- indium phosphide (InP), C<sub>P</sub>-P<sub>In</sub> associate, charge +1, C3v symmetry, local vibrational mode: the 7th highest of 8 found about its light atoms, in a phonon gap: DFT-r2SCAN (remark: further local modes may be missing) kinetic energy distribution (KED) fraction for the more weakly contributing of 2 In atoms located 2.38 Å from the defect C 0.02, angle of the mode eigenvector to a ⟨111⟩ axis at the defect's phosphorus atom 15 °
- gallium nitride (GaN), B<sub>Ga</sub>-O<sub>N</sub> associate, charge +1, Cs symmetry, local vibrational mode: the 6th highest of 10, mostly of atoms other than the defect's B and O, in a phonon gap: DFT-r2SCAN fractional contribution to the mode's kinetic energy from the larger contributor of 2 nitrogen atoms 1.53 Å from the defect's boron 0.49, kinetic energy distribution (KED) fraction for the more weakly contributing of 2 N atoms located 1.53 Å from the defect B 0.34
- 3C-SiC [F-43m], C on Si's site next to interstitial H, 3C polytype, charge 0, C3v symmetry, local vibrational mode: the 5th highest of 5, mostly of atoms other than the defect's H and C, in a phonon gap: DFT-r2SCAN kinetic energy distribution (KED) fraction for one carbon atom 1.10 Å from the defect's hydrogen 0.51, mode kinetic energy fraction on the top contributor of 3 nearby Si atoms 0.07, fraction of the mode's kinetic energy on a nearby Si atom (2nd largest contribution among 3 such atoms) 0.06, fractional contribution of a nearby silicon atom to the kinetic energy of the mode (3rd highest of 3 such contributions) 0.06, fractional contribution of the defect's carbon atom to the kinetic energy of the mode 0.04, fractional contribution of the defect's hydrogen atom to the kinetic energy of the mode 0.04